DFT results

Within r2SCAN+D3(BJ), Zr₃NbSe₈ [#187] is found to have a formation energy of -1.3 eV/atom.
Within PET-OMAD-S (machine-learned potential), TiTa₃Si₂C₆ [#156] is found to have a formation energy of 0.0 eV/atom.
Within PBEsol, ordered Hf₀.₅Zr₀.₅WSi₂ [#47] is found to have a formation energy of -0.2 eV/atom.
Within HSE06, Ta₄Nb₅ [#164] is found to have a formation energy of 0.0 eV/atom.